Computed values

## Ca3Ag2Al7 in R-3m, No. 166
r²SCAN results
magnetic moment: 0.00 μ_B/atom

## Hf6PtC4 in Cmcm, No. 63
r2SCAN+rVV10 results
phonon mean free path at 50% cumulative lattice thermal conductivity at room temperature (BTE, r2SCAN): 50.5 nm
four-phonon scattering fraction for heat-carrying modes at room temperature from the Boltzmann transport equation with r2SCAN: 4.7 %
relative increase in κph at room temperature with all elements monoisotopic (r²SCAN including dispersion forces): 5.73 %